Calculated properties

According to rev-vdW-DF2, CH2CHCH on the Ni-terminated (100) surface of δ-Ni2Si (axes b < a < c) bearing 15.3 Si atoms per nm² (1.05 nm² cell) (remark: the surface itself rearranges) has a d_min(C–Si), adsorbate C to surface Si of 1.91 Å, a longest C–H bond in the adsorbed species of 1.11 Å and a largest C-C bond length inside the adsorbate of 1.56 Å. According to rev-vdW-DF2, CHCHCC adsorbed on the Si/Ti-terminated Ti5Si3(0001) surface (remark: the program warned about an electronic state) has a d_min(C–Si), adsorbate C to surface Si of 1.83 Å, a d_min(C–Ti), adsorbate C to surface Ti of 2.08 Å, a largest C-C bond length inside the adsorbate of 1.44 Å and a C–H bond length in the adsorbate of 1.10 Å. According to rev-vdW-DF2, CH2* on Si-terminated CoSi2(111) precovered by CH3* at 5.4 nm⁻² (1.12 nm² cell) (remark: the surface itself rearranges) has a d_min(C–Si), adsorbate C to surface Si of 1.82 Å, a d_min(C–Co), adsorbate C to surface Co of 2.11 Å and a C–H bond length in the adsorbate of 1.09 Å. According to rev-vdW-DF2, adsorbed CH3 on Si-terminated NiSi2(111) carrying 9.5 pre-adsorbed Cl per nm² (1.15 nm² cell) (remark: the surface itself rearranges; the layer rearranges into a higher form than its reference, and a lower one may exist) has a d_min(C–Si), adsorbate C to surface Si of 1.89 Å and a C–H bond length in the adsorbate of 1.10 Å.